DFT results

When Mg at an Zr site in a-Cu50Zr50 (mean of the per-site values) is calculated with RPBE on r²SCAN geometries (remark: the same calculation in r2SCAN missed its lab check; a learned potential made the glass; only 1 site gave a value; sites were chosen for an easy hop of the host's atom), the activation energy of the vacancy hop relative to that of Zr itself (difference in barriers minus vacancy binding) is 0.07 eV.